Simulation summary

We ran r2SCAN+rVV10 on the band of the antisymmetric C-H stretch of CH3 bonded to N (the lower in wavenumber of 2 such; 6 modes per cell) at the reacting site after the step O-H* + HfCp(NMe2)3 → O-Hf(NMe2)3* + CpH on α-cristobalite SiO2(101) with a single-silanol density of 4.9 nm⁻² (cell area 1.6 nm²) (remark: the product may have lower forms) and found that its mean internuclear distance r of the bonds taking part in the stretch is 1.101 Å and its Cartesian spring constant between the bonded atoms along the internuclear axis is 27.5 eV/Å².